Computed values

r2SCAN+D3(BJ) gives 3R-YCuO2 (-2% [11-20] uniaxial strain) an ε(0) of 10.0. PBEsol gives Li3Y2ScS3Te3 (P31m) an average volume per atom of 24.9 Å³ per atom. PBEsol gives monoclinic Be2HgZnSe4 (Cm) (+5.4% shear, axes [100] and [010]) (remark: doubtful) an average ε∞ of 7.897 and a zero-frequency electronic refractive index (directional average) of 2.810. r2SCAN gives orthorhombic Cs4Cu3Ag (Pmm2) (-1% equibiaxial strain in (001)) an average volume per atom of 39.6 Å³ per atom.